First-principles data

## slab model of the orthorhombic Pca21 Hf0.5Zr0.5O2 (001) surface (free-standing, 6 cation layers), polar axis c, Hf and Zr in alternate planes, 1×2 cell, with 2 × (OH⁻ added on the positive face and H⁺ added on the negative face), doped with 1 Sr for Hf and 1 O vacancy per 53 Å² cell, dopants in the outermost cation layer at the polarization's negative face
r2SCAN on r2SCAN+rVV10 geometries results
remark: the same calculation in r2SCAN+rVV10 missed its lab check; the doped film is only metastable with the dopants in the middle
segregation energy from the film's middle (negative if favorable): -1.479 eV per Sr